Computed values

Task: estimate the r²SCAN result for Li₃O₄Ta (space group P2/c).
Answer: D_calc 5.92 g/cm^3 and cohesive energy of the solid 5.71 eV/atom

Task: estimate the r²SCAN result for Au₃In₂Sn₄ (space group P3m1).
Answer: D_calc 9.70 g/cm^3, cohesive energy of the solid 3.26 eV/atom and electronic density of states at the Fermi level N(EF) 0.324 per eV per atom

Task: estimate the r2SCAN+rVV10 result for Bi₅Pr₃Ti (space group P6₃/mcm).
Answer: D_calc 9.68 g/cm^3, formation energy ΔEcp relative to the most competing phases 9 meV/atom and electronic density of states at the Fermi level N(EF) 0.34 per eV per atom

Q: What does r2SCAN+U+rVV10 give for MnTaO4 (space group P-1)?
A: The D_calc is 7.58 g/cm^3 and the formation energy ΔEcp relative to the most competing phases is -13 meV/atom.

Q: What does r2SCAN+rVV10 give for olivine-type Cl₄Na₂Zn?
A: The D_calc is 2.48 g/cm^3, the formation energy ΔEcp relative to the most competing phases is -12 meV/atom and the cohesive energy of the solid is 3.16 eV/atom.

Q: What does r²SCAN give for Pm2O3 (space group P-3m1)?
A: The D_calc is 7.48 g/cm^3 and the formation energy ΔEcp relative to the most competing phases is 12 meV/atom.
Experiment gives it a density of 7.53 g/cm³ (hexagonal).

Q: What does PBE give for AlGaO₃ (space group R3̄)?
A: The D_calc is 5.11 g/cm^3, the formation energy ΔEcp relative to the most competing phases is 20 meV/atom and the cohesive energy of the solid is 5.47 eV/atom.

Q: What does r2SCAN+U give for tetragonal CrF₃Rb perovskite?
A: The D_calc is 4.21 g/cm^3.